## AsS2 (P21)
r2SCAN with spin–orbit coupling results
undoped conductivity over relaxation time (best conducting, 900 K): 0.0021 ×10¹⁸ per Ω m s
undoped conductivity over relaxation time (second, 900 K): 0.00049 ×10¹⁸ per Ω m s
undoped conductivity over relaxation time (third, 900 K): 0.00025 ×10¹⁸ per Ω m s

## Sb4O5Br2 (P21/c)
r2SCAN results
electron Frohlich coupling: 3.58
electron polaron binding: 121 meV
electron polaron mass: 2.4 m_e
hole Frohlich coupling: 2.95
hole polaron binding: 98 meV
hole polaron mass: 1.2 m_e